Calculations on PbAcTaO6 [P-31c] with DFT-HSE06 yield a calculated least direct gap of 3.51 eV, a calculated band gap with spin-orbit coupling of 3.47 eV and a calculated least direct gap with spin-orbit coupling of 3.47 eV.